A N-on-O substitution in o-HfO₂ [Pca2₁] (O site in a shell of 3 Hf, mean radius 2.10 Å, charge states +2 and +1 with net moments of 1 μB and 0 μB respectively, the +2 state being metastable) was studied in HISS (remark: such values missed their lab check), where its emission width at 0 K (electron capture at charge +2) equals 0.58 eV.